We ran r²SCAN on r²SCAN+rVV10 geometries on a surface N atom (bonded to 4 Al; 2.4 Å below the surface's top heavy atom; one of 12 alike) of AlN(0001) with 75% OH and 25% H<sub>2</sub>O on the top-layer Al sites (remark: the slab has an unscreened polarization field; the surface is metastable, as it has a lower form) and found that its Bader charge of N (ground state) is -2.39 e, its Bader charge of N (with the core hole, counting its charge) is -1.76 e and its range of the initial-state N 1s shifts over the like atoms (highest less lowest) is 0.41 eV.

When an N atom (bonded to 4 Ti at 1.94 to 2.32 Å and 1 La at 2.34 Å; bonded to the added La; in the electrode's outer plane) at La on Ti's site (0.5 Å outside the electrode's outer plane) in a stack of stack of HfO<sub>2</sub> (monoclinic, (010) orientation) between TiN(001) electrodes with its oxygen content raised by 3.7 atoms/nm² is calculated with r2SCAN meta-GGA (remark: one small model of the interface), the Bader charge of N (ground state) is -1.61 e.

We ran r²SCAN on r²SCAN+rVV10 geometries on a surface N atom (bonded to 2 Si, and to Hf of the adsorbate; 0.2 Å below the adsorbate-free surface's top heavy atom; one of 3 alike) beside intact adsorbed Hf(NMe2)4 on bare (0001)-oriented β-Si<sub>3</sub>N<sub>4</sub> surface (surface concentration Γ = 0.67 nm⁻²) (remark: the surface is metastable, as it has a lower form; partly dissociated, with a bond stretched by over 18%) and found that its Bader charge of N (ground state) is -2.16 e, its Bader charge of N (with the core hole, counting its charge) is -1.64 e and its range of the initial-state N 1s shifts over the like atoms (highest less lowest) is 0.21 eV.

When an N atom (bonded to N, and to Ru of the surface) of intact adsorbed N2 on bare RuAl(110) (coverage 1.00 per nm²) is calculated with r²SCAN on r²SCAN+rVV10 geometries, the Bader charge of N (ground state) is -0.55 e, the Bader charge of N (with the core hole, counting its charge) is -0.83 e and the adsorbate's gain of Bader electrons with the core hole (which overstates the charge transfer) is 0.91.

We ran r²SCAN on r²SCAN+rVV10 geometries on an N atom (bonded to 2 H and C, and to Mo of the surface) of intact adsorbed BuNH2 on bare Mo(110) (coverage 0.89 per nm²) and found that its Bader charge of N (ground state) is -1.25 e, its Bader charge of N (with the core hole, counting its charge) is -1.34 e and its adsorbate's gain of Bader electrons with the core hole (which overstates the charge transfer) is 0.47.

When an N atom (in C2H8NOSi; bonded to 2 C and Si) of the adsorbed product of the step O-SiH(NMe2)2* + H2O → O-SiH(NMe2)(OH)* + HNMe2 (earlier: SiH(NMe2)3 binds at O-H and loses NMe2 as HNMe2) on amorphous SiO2 with 4.1 OH per nm² (coverage 0.69 per nm²) is calculated with r²SCAN on r²SCAN+rVV10 geometries (remark: one small patch, and a learned potential made the glass; the surface is metastable, as it has a lower form; the product may have lower forms), the Bader charge of N (ground state) is -1.59 e, the Bader charge of N (with the core hole, counting its charge) is -1.34 e and the adsorbate's gain of Bader electrons with the core hole (which overstates the charge transfer) is 0.09.

We ran r2SCAN meta-GGA on N on O's site next to Si on Ga's site in beta-Ga2O3 [C2/m] (charge 0, on the O site with 4 Ga at 1.87 to 2.07 Å and the Ga site with 4 O at 1.84 to 1.87 Å, atom: N with 1 Si at 1.70 Å and 3 Ga at 1.98 to 2.05 Å, part of the defect) and found that its Bader charge of N (ground state) is -1.90 e.

When an N atom (bonded to 2 C and Si, and to Si of the surface) of intact adsorbed SiH(NMe2)3 on bare Pnma-NiSi(010) (shortest cell edge along b) (surface concentration Γ = 0.89 nm⁻²) is calculated with r²SCAN on r²SCAN+rVV10 geometries (remark: the thin slab distorts; the surface is metastable, as it has a lower form; at best metastable, as a reacted form is lower), the Bader charge of N (ground state) is -1.61 e, the Bader charge of N (with the core hole, counting its charge) is -1.39 e and the adsorbate's gain of Bader electrons with the core hole (which overstates the charge transfer) is 0.52.

We ran r²SCAN on r²SCAN+rVV10 geometries on an N atom (in NH3, which has no bond to the surface; bonded to 3 H; accepting an H bond from O) of reacted NH2 (turned into NH3 (with H from the slab, with no bond to the surface)) on TiN(111), with a full layer of O in the places of the next N, and H on one O in three (coverage 1.08 per nm²) (remark: an idealized termination; other products may be lower; a charge-transfer final state, so the main line may lie higher) and found that its Bader charge of N (with the core hole, counting its charge) is -1.47 e and its adsorbate's gain of Bader electrons with the core hole (which overstates the charge transfer) is 0.57.

We ran r²SCAN on r²SCAN+rVV10 geometries on an N atom (bonded to 3 C; one of 2 alike) of intact adsorbed 1,3-dimethylimidazol-2-ylidene on Cl-covered Si(100)-p(2×1) with all dimers doubly occupied (one Cl per dimer Si) (surface concentration Γ = 0.85 nm⁻²) (remark: a bond of the surface opens; less sure, as electrons probably drifted into a level that the hole pulls down) and found that its Bader charge of N (with the core hole, counting its charge) is -1.21 e and its adsorbate's gain of Bader electrons with the core hole (which overstates the charge transfer) is 0.31.

When an extra N atom in amorphous Ta36Si14N50 (in one cell, at the highest saddle of the easiest endless path, with nearby atoms Si 1.66, Ta 2.03, Ta 2.05 Å away) is calculated with r2SCAN meta-GGA (remark: a learned potential made the glass), the Bader charge of N is -1.83 e, the rough partial volume of N is 13.5 Å³ and the largest displacement of a host atom (one of Si) is 0.64 Å.

When nitrogen in an interstitial position in Pd [No. 225] (ground-state site if zero-point motion is ignored, N adjacent to 4 Pd) is calculated with r2SCAN meta-GGA (remark: run without spin, though r2SCAN would give the crystal moments), the Bader charge of N is -0.61 e and the Bader volume of N is 7.5 Å³.